Computed values

When Cl on O's site next to Sr on Zr's site in monoclinic ZrO2 (P21/c) (charge -2, spin 1/2, on the O site with 3 Zr at a mean 2.09 Å, about C1 symmetry, nucleus: Zr with 6 O at 2.03 to 2.30 Å and 1 Cl at 2.49 Å, with the most spin) is calculated with DD-PBE0 on HSE06 geometries (remark: not checked against measurements), the ⁹¹Zr nuclear quadrupole coupling constant (NQCC) is 37.9 MHz.

When a W-for-Hf substitution (WHf) in ordered Hf0.5Zr0.5O2 (Pc) (polar orthorhombic phase, Hf and Zr in alternate (001) planes, charge +1, spin 1/2, about C1 symmetry, nucleus: Zr with 7 O at 2.02 to 2.27 Å, 3.42 Å from the atom with the most spin) is calculated with r2SCAN on HSE06 geometries (remark: not checked against measurements; the sign means little, as η is near 1), the ⁹¹Zr nuclear quadrupole coupling constant (NQCC) is 24.7 MHz.